Q: What does r2SCAN+U+rVV10 give for Bi2NiO5 (No. 14)?
A: The volume per atom is 12.8 A^3/atom.

Q: What does r2SCAN give for beryllium silicate (Be2SiO4) (No. 82)?
A: The theoretical density is 3.07 g/cm^3 and the cohesive energy Ec is 6.28 eV atom⁻¹.
Experimentally, Be2SiO4 (phenacite, R-3) has a density of 2.96 g/cm³ (298 K, X-ray diffraction).